Calculated properties

Crystal & Space group & System & Functional & Mean Si–O distance (defect Si to 3 O neighbours) [Å] \\
\hline
monoclinic zirconium oxide & P2₁/c & Si replacing Zr complexed with Ta replacing Zr, defect charge -1, C1 point symmetry & HSE06 at r2SCAN's lattice & 1.772 \\
cubic yttrium(III) oxide & - & Si replacing Y complexed with Zr replacing Y, defect charge 0, C1 point symmetry & RPBE at r2SCAN's lattice & 1.716 \\